Calculated properties

Within optB86b-vdW, PbBi4Te7 [No. 164] is found to have a heat of formation of -0.25 eV atom⁻¹. In the lab, PbBi4Te7 (P-3m1) shows a formation enthalpy of -253 kJ/mol (298 K).

gamma-magnesium orthogermanate was studied in Boltzmann equation in r²SCAN, where its off-diagonal fraction κ_OD/κ_L at 300 K (BTE, r2SCAN) equals 2.00 %, its ratio of largest to smallest principal lattice thermal conductivity at 300 K from the phonon Boltzmann equation at the r²SCAN level equals 1.00, its lowest principal lattice thermal conductivity at 300 K from the phonon Boltzmann equation with r2SCAN force constants equals 34.29 W/mK, its mean phonon Γ/ω at 300 K (r2SCAN BTE) equals 0.76 %, its r2SCAN BTE lattice thermal conductivity at 300 K, averaged over x, y and z equals 34.29 W/mK and its average lattice thermal conductivity at 300 K for a grain size of 50 nm (r2SCAN) equals 13.1 W/mK.

Hf2NbTc3 [P4/mmm] was studied in r²SCAN+rVV10, where its B_0 equals 217 GPa.

Within HSE06, on the structure from r²SCANh, Ag2ZnSiO4 [No. 7] is found to have an optical dielectric constant ε_∞ calculated with HSE06 of 3.61.

Nd2NiSb4 [No. 115] was studied in phonons alone in r²SCAN, at 300 K, where its r2SCAN electron mean free path at 300 K equals 6.5 nm.

Within r²SCAN, the (100) surface of MgSb2O6 [P42/mnm] is found to have a surface energy of 1.47 J/m^2.

Within r²SCAN, Ta4Ni2C [No. 227] is found to have a heat of formation of -0.47 eV atom⁻¹.

strontium yttrium tantalate [No. 14] was studied in Boltzmann equation in r²SCAN, where its off-diagonal fraction κ_OD/κ_L at 300 K (BTE, r2SCAN) equals 15.68 %, its maximum-to-minimum directional phonon thermal conductivity ratio at 300 K from the r²SCAN functional equals 1.1, its minimum over directions of the r2SCAN lattice thermal conductivity (LTC) at 300 K equals 3.04 W/mK, its mode-averaged phonon linewidth normalized by frequency at 300 K with the r2SCAN meta-GGA equals 3.1 % and its r2SCAN BTE lattice thermal conductivity at 300 K, averaged over x, y and z equals 3.15 W/mK.

Zn3MnS4 [No. 121] was studied in HSE06, where its calculated energy gap equals 3.28 eV.

Nb3Se2 [No. 139] was studied in rev-vdW-DF2, where its ρ equals 7.45 g/cm^3, its energy relative to the most stable decomposition products equals 23 meV atom⁻¹ and its density of states at the Fermi level equals 0.40 per eV per atom.

Within r²SCAN+U, KMnPO4 [P-1] is found to have a heat of formation of -2.49 eV atom⁻¹.

Within r²SCAN+U, from the elastic constants, A-site-ordered perovskite LaCu3Cr4O12 is found to have a longitudinal sound velocity v_l (polycrystalline average) of 7.91 km s⁻¹, a polycrystalline transverse sound velocity of 4.46 km s⁻¹ and a Debye temperature θ_D calculated from elastic constants of 690 K.

Within r²SCAN+rVV10, CuZnAlTe3 [No. 8] is found to have a mean atomic volume of 27.4 Å³/atom.

cubic double perovskite strontium aluminum tantalate was studied in r²SCAN, where its highest directional κ_L at 300 K (r2SCAN) equals 9.20 W/mK.

Within r²SCAN, harmonic, orthorhombic lanthanum indate [No. 62] (element: O) is found to have a 1D u_rms(O) at 298 K (r2SCAN) of 0.091 angstrom.

Within r²SCANh, strontium tellurate [No. 60] is found to have a clamped-ion dielectric permittivity ε(∞) of 3.01, a wavenumber of the lowest optical phonon at the Γ point of 46 cm⁻¹ and a highest Γ-point phonon frequency including LO–TO splitting of 812 cm⁻¹.